First-principles data

r²SCAN gives interstitial C at the coincidence interface of B20 CoSi(001) with N-terminated TiN(111) (one solute atom per 1.15 nm², matched at 6:15 surface cells, rotated by 0°, TiN strained by 1.5% and -2.4%) (remark: this method missed its lab check; an idealized interface, with no sites tried inside the TiN; may not be fully relaxed; the host has moments that may be an artifact; the interface was relaxed in a higher electronic state) a Rice-Wang change in the work of separation per solute atom (negative if embrittling) (solute on the TiN fracture surface) of 0.12 eV and a change in the work of separation per area (solute on the TiN fracture surface) of 0.02 J/m².